Computed values

beta-Si$_{3}$N$_{4}$, Ge-Mg pair (Ge$_\text{Si}$–Mg$_\text{Si}$), charge -1, spin 1/2, about Cs symmetry, nucleus: Si with 4 N at 1.72 to 1.74 Å, 3.41 Å from the atom with the most spin, mean of 2 alike / PBEsol on HSE06 geometries / atomic spin population (Voronoi partitioning) 0.001 electrons
m-HfO$_{2}$, Sc-H pair (Sc$_\text{Hf}$–H$_\text{i}$), charge -1, spin 1/2, about C1 symmetry, nucleus: Hf with 7 O at 2.04 to 2.26 Å, 5.79 Å from the atom with the most spin / HSE06 (remark: this charge is never the stable one) / atomic spin population (Voronoi partitioning) 0.011 electrons / atomic s spin population ρ$_{s}$ (PAW sphere) 0.001 electrons / d contribution to the site's PAW-sphere spin magnetisation 0.011 electrons
sinoite (Si$_{2}$N$_{2}$O), C-P pair (C$_\text{N}$–P$_\text{Si}$), charge +1, spin 1/2, about C1 symmetry, nucleus: P with 1 O at 1.56 Å, 2 N at 1.63 to 1.65 Å and 1 C at 1.73 Å, part of the defect, 1.73 Å from the atom with the most spin / r2SCAN on HSE06 geometries / atomic spin population (Voronoi partitioning) 0.014 electrons
α-Al2O3 in R-3c, Cl on O's site next to Ga on Al's site, charge 0, spin 1/2, about C1 symmetry, nucleus: Cl with 3 Al at 2.13 to 2.23 Å and 1 Ga at 2.43 Å, part of the defect, 2.43 Å from the atom with the most spin / DD-PBE0 on HSE06 geometries (remark: this charge is never the stable one) / atomic spin population (Voronoi partitioning) 0.046 electrons
ordered Hf$_{0.5}$Zr$_{0.5}$O$_{2}$ in Pc, Ga-N pair (Ga$_\text{Hf}$–N$_\text{O}$), polar orthorhombic phase, Hf and Zr in alternate (001) planes, charge -1, spin 1/2, on the O site with 2 Hf and 1 Zr at a mean 2.11 Å, about C1 symmetry, nucleus: O with 1 Hf at 2.00 Å, 1 Ga at 2.10 Å and 1 Zr at 2.11 Å, 2.7 Å from the atom with the most spin / r2SCAN on HSE06 geometries (remark: this charge is never the stable one) / atomic spin population (Voronoi partitioning) 0.022 electrons
zinc-blende InP in F-43m, S on P's site next to a vacancy of P, charge +1, spin 1/2, about C1 symmetry, nucleus: In with 3 P at 2.56 to 2.62 Å and 1 In at 3.23 Å, 4.08 Å from the atom with the most spin / DD-PBE0 on HSE06 geometries (remark: this charge is never the stable one) / atomic spin population (Voronoi partitioning) 0.123 electrons
m-ZrO$_{2}$, C-C pair (C$_\text{O}$–C$_\text{O}$), charge -1, spin 1/2, on the O site with 4 Zr at a mean 2.21 Å and the O site with 3 Zr at a mean 2.09 Å, about C1 symmetry, nucleus: Zr with 6 O at 2.11 to 2.21 Å and 1 C at 2.41 Å, 2.95 Å from the atom with the most spin / HSE06 (remark: this charge is never the stable one) / atomic spin population (Voronoi partitioning) 0.069 electrons / atomic s spin population ρ$_{s}$ (PAW sphere) 0.010 electrons / integrated p spin density inside the atomic PAW sphere 0.003 electrons / d contribution to the site's PAW-sphere spin magnetisation 0.041 electrons / f component of the site's PAW-sphere spin magnetisation 0.001 electrons
zinc blende GaAs in F$\bar{4}$3m, Si-vacancy pair (Si$_\text{As}$–Va$_\text{Ga}$), charge -1, spin 1/2, about Cs symmetry, nucleus: Ga with 4 As at 2.45 to 2.48 Å, 6.04 Å from the atom with the most spin, mean of 2 alike / DD-PBE0 on HSE06 geometries (remark: this charge is never the stable one) / atomic spin population (Voronoi partitioning) 0.017 electrons
hafnon (HfSiO$_{4}$), B-Y pair (B$_\text{Si}$–Y$_\text{Hf}$), charge -1, spin 1/2, about Cs symmetry, nucleus: Si with 4 O at 1.62 to 1.63 Å, 4.84 Å from the atom with the most spin / DD-PBE0 on HSE06 geometries / atomic spin population (Voronoi partitioning) 0.000 electrons
cubic Y$_{2}$O$_{3}$, F-F pair (F$_\text{O}$–F$_\text{O}$), charge +1, spin 1/2, about C1 symmetry, nucleus: Y with 5 O at 2.21 to 2.35 Å and 1 F at 2.49 Å, 4.07 Å from the atom with the most spin, mean of 2 alike / r2SCAN on HSE06 geometries (remark: this charge is never the stable one) / atomic spin population (Voronoi partitioning) 0.129 electrons
diamond cubic Si, Pt-Se pair (Pt$_\text{Si}$–Se$_\text{Si}$), charge 0, spin 1, about C3v symmetry, nucleus: Pt with 3 Si at 2.31 to 2.32 Å and 1 Se at 2.50 Å, part of the defect and with the most spin / DD-PBE0 on HSE06 geometries (remark: the ground state is unsure; sensitive to the k-mesh) / atomic spin population (Voronoi partitioning) 0.446 electrons
zinc blende Si$_{0.5}$Ge$_{0.5}$, vanadium in an interstitial position, an ordered alloy, charge 0, spin 1/2, about C3v symmetry, nucleus: Ge with 4 Si at 2.38 to 2.40 Å, 4.91 Å from the atom with the most spin / HSE06 (remark: the ground state is unsure) / atomic spin population (Voronoi partitioning) 0.020 electrons / atomic s spin population ρ$_{s}$ (PAW sphere) 0.006 electrons / integrated p spin density inside the atomic PAW sphere 0.015 electrons / d contribution to the site's PAW-sphere spin magnetisation -0.001 electrons
diamond-cubic Ge in Fd-3m, Sb on Ge's site next to a vacancy of Ge, at the measured lattice, charge 0, spin 1/2, about Cs symmetry, nucleus: Ge with 4 Ge at 2.45 to 2.47 Å, 4.09 Å from the atom with the most spin / HSE06 / atomic spin population (Voronoi partitioning) 0.038 electrons / atomic s spin population ρ$_{s}$ (PAW sphere) 0.005 electrons / integrated p spin density inside the atomic PAW sphere 0.018 electrons / d contribution to the site's PAW-sphere spin magnetisation 0.001 electrons
cassiterite (SnO$_{2}$), Co at the Sn position, charge 0, spin 1/2, about D2h symmetry, nucleus: Sn with 6 O at 2.06 to 2.09 Å, 3.68 Å from the atom with the most spin, mean of 4 alike / DD-PBE0 on HSE06 geometries / atomic spin population (Voronoi partitioning) 0.001 electrons
cubic GaP, Si-Si pair (Si$_\text{Ga}$–Si$_\text{Ga}$), charge +1, spin 1/2, about C2v symmetry, nucleus: P with 1 Si at 2.27 Å and 3 Ga at 2.37 to 2.39 Å, 2.27 Å from the atom with the most spin, mean of 2 alike / PBEsol on HSE06 geometries / atomic spin population (Voronoi partitioning) 0.064 electrons
w-AlN, Ga-S pair (Ga$_\text{Al}$–S$_\text{N}$), charge 0, spin 1/2, about Cs symmetry, nucleus: Al with 4 N at 1.89 to 1.92 Å, 2.64 Å from the atom with the most spin, mean of 2 alike / PBEsol on HSE06 geometries / atomic spin population (Voronoi partitioning) 0.063 electrons
low quartz (SiO$_{2}$), C-K pair (C$_\text{O}$–K$_\text{i}$), charge +1, spin 1, about C1 symmetry, nucleus: Si with 4 O at 1.61 to 1.62 Å, 4.32 Å from the atom with the most spin / r2SCAN on HSE06 geometries / atomic spin population (Voronoi partitioning) 0.003 electrons
zinc blende SiC, P-vacancy pair (P$_\text{Si}$–Va$_\text{Si}$), 3C polytype, charge -1, spin 1, about Cs symmetry, nucleus: Si with 4 C at 1.82 to 1.91 Å, 1.82 Å from the atom with the most spin, mean of 2 alike / HSE06 / atomic spin population (Voronoi partitioning) 0.002 electrons / atomic s spin population ρ$_{s}$ (PAW sphere) -0.003 electrons / integrated p spin density inside the atomic PAW sphere -0.006 electrons / d contribution to the site's PAW-sphere spin magnetisation 0.007 electrons
rutile TiO$_{2}$ in P4$_{2}$/mnm, Pt at the Ti position, charge -1, spin 1/2, about D2h symmetry, nucleus: Ti with 6 O at 1.88 to 1.99 Å, 3.58 Å from the atom with the most spin, mean of 4 alike / DD-PBE0 on HSE06 geometries / atomic spin population (Voronoi partitioning) 0.088 electrons
A-La$_{2}$O$_{3}$, Y-vacancy pair (Y$_\text{La}$–Va$_\text{O}$), charge -1, spin 1/2, on the O site with 6 La at a mean 2.73 Å, about C1 symmetry, nucleus: La with 7 O at 2.35 to 2.83 Å, 3.84 Å from the atom with the most spin / PBEsol on HSE06 geometries (remark: this charge is never the stable one; the defect's images may have set the spin's place) / atomic spin population (Voronoi partitioning) 0.067 electrons
zircon (ZrSiO$_{4}$), Al-F pair (Al$_\text{Si}$–F$_\text{O}$), charge -1, spin 1/2, about Cs symmetry, nucleus: Zr with 7 O at 2.16 to 2.34 Å and 1 F at 2.25 Å, with the most spin / HSE06 / atomic spin population (Voronoi partitioning) 0.728 electrons / atomic s spin population ρ$_{s}$ (PAW sphere) 0.065 electrons / integrated p spin density inside the atomic PAW sphere -0.004 electrons / d contribution to the site's PAW-sphere spin magnetisation 0.585 electrons / f component of the site's PAW-sphere spin magnetisation 0.001 electrons